Computed values

| Compound | Space group | Theory | E_form [eV per atom] |
|---|---|---|---|
| TiScB4 | Immm | DFT-r2SCAN | -1.00 |
| Ba2MgO2Cl2 | C2/m | r2SCAN+D3(BJ)-ATM | -2.83 |